Ni4GeSi3 (R3) by PBEsol → average DOS within approximately ±0.2 eV of the Fermi level 0.340 states/eV per atom
Cu2TaNbO6 (R-3) by PW91 → me* 0.55 mₑ
SnGe3 (P-3m1), +1.6% biaxial strain in the (0001) plane by PET-OMat-S (machine-learned potential) → strain energy per atom 4.946 meV atom⁻¹, direction-averaged in-plane stress σip (positive for tension) 1.791 GPa
cubic Ca2 Hf1 O6 Zr1 (Fm-3m) by r2SCAN → theoretical band-gap energy 4.1 eV
GeSi2N4 (R3m), +1.2% uniaxial strain along [1-100] by GFN1-xTB (tight binding) → me* 0.52 mₑ
B2 cobalt monoaluminide (Pm-3m), (001) biaxial strain, ε = -2% by PBE → lowest zone-center optical phonon frequency (negative if imaginary) 337.1 1/cm
CsSc3Au2Te6 (C2/m), +0.75% uniaxial strain along [010] by SevenNet-0 (machine-learned potential) → strain energy per atom 0.183 meV atom⁻¹, stress along the uniaxial loading direction (positive for tension) 0.246 GPa
CdB2HfO6 (R-3), at 3 GPa by PBEsol → ΔV/V -2.082 %
monoclinic Fe7 Mn1 (P2/m) by MEAM (force field) → VRH shear modulus G 82.98 GPa, aggregate Young's modulus Y (VRH) 213.4 GPa
CaCu2O2 (I41/amd), at 20 GPa by PBE → theoretical minimum direct band gap 1.018 eV
monoclinic Bi1 O6 Sb1 Ti2 (Cm) by PBE → heat of formation -2.0 eV per atom
LaN (P63mc), on the lattice of AcN by PBEsol → lowest zone-center optical phonon frequency (negative if imaginary) 91.03 1/cm
rhombohedral Y2O3 (yttrium sesquioxide) (R-3c), (0001) biaxial strain, ε = +1.5% by PBE → theoretical minimum direct band gap 4.290 eV; vs experiment: unstrained Y2O3 (Ia-3): band gap 5.6 eV (approximate value)
AgCuPt (P3m1) by optB88-vdW → heat of formation 0.0 eV per atom
LuBiAl2O6 (P4/mmm) by LDA → VRH shear modulus G 142.9 GPa, aggregate Young's modulus Y (VRH) 353.9 GPa, elastic modulus C11 397.9 GPa, elastic modulus C12 142.7 GPa, elastic modulus C13 137.9 GPa
trigonal Mg1 S3 Zn2 (P3m1), (0001) biaxial strain, ε = +1% by PET-OMAD-S+D3(BJ) (machine-learned potential) (remark: without LO-TO splitting) → maximum zone-center phonon frequency (no LO-TO splitting) 387 1/cm
trigonal Al3 Ni1 Pt1 (P3m1) by CHGNet 0.3.0 (machine-learned potential) → volume 15 Å³ per atom
hexagonal Au2 Hg1 Sn1 (P-6m2), pressure: 2 GPa by LDA → theoretical band-gap energy 0.0 eV
tetragonal C2 La1 Nb1 (P4/mmm), lattice parameters set to ScNbC2 values by LDA → average DOS within approximately ±0.2 eV of the Fermi level 0.282 states/eV per atom, average Fermi velocity 5.335 10⁵ m/s
GdNi5Pb (P63/mmc) by PBE+U → volume 15 Å³ per atom
monoclinic Li1 Mn3 Na1 O6 (C2) by CHGNet 0.3.0 (machine-learned potential) → volume 11 Å³ per atom
S7 Se1 Ti4, 2D sheet, -1.5% uniaxial strain along the shortest lattice vector by GFN1-xTB (tight binding) (remark: doubtful: the cells may differ in a second way, such as a distortion that only some of them made, so their differences needn't come from the stated change) → theoretical band-gap energy 0.4 eV
In3O4Br (P4/mmm), at 8 GPa by PBEsol → lattice constant a 3.759 angstrom, unit-cell parameter c 7.956 angstrom, mass density 7.212 g/cm^3, mean nearest-neighbour (NN) spacing 2.238 angstrom, shortest Br nearest-neighbour distance 3.227 angstrom, d_max from Br to its first coordination shell 3.978 angstrom
orthorhombic As1 Bi1 Hg5 P2 Zn1 (Amm2) by HSE06 → theoretical band-gap energy 0.0 eV
trigonal Mo2 S3 Se1 (P3m1), (0001) biaxial strain, ε = +3% by GFN1-xTB (tight binding) (remark: doubtful: it relaxed to a cell whose proportions differ from the given one's by over 8%) → hole effective mass (harmonic mean over directions) 1.238 mₑ, strain energy per atom 17.54 meV atom⁻¹, direction-averaged in-plane stress σip (positive for tension) 4.841 GPa
orthorhombic Ge1 Si1 Ti2 (Pmmm), (001) biaxial strain, ε = +0.5% by PET-OMat-S (machine-learned potential) → strain energy per atom 0.598 meV atom⁻¹, direction-averaged in-plane stress σip (positive for tension) 1.247 GPa
trigonal Cd1 S2 Zn1 (P3m1), (0001) biaxial strain, ε = +2% by HSE06@PBE → theoretical band-gap energy 2.4 eV
Dy11Ni4In9 (Cmmm) by PBE → heat of formation -0.5 eV per atom
Cd1 Cl4 Zn1, 2D sheet, biaxially strained in plane by +3% by PW91 → conduction band minimum below the vacuum level 4.3 eV
hexagonal Co3 Ni1 (P63/mmc) by PET-OMat-S (machine-learned potential) → volume 11 Å³ per atom
rhombohedral Ge5 N8 Si1 (R-3m) by PBE → volume 10 Å³ per atom
orthorhombic O6 Si2 Ti1 (C222), (100) biaxial strain, ε = -0.75% by PBEsol (remark: doubtful) → me* 2.63 mₑ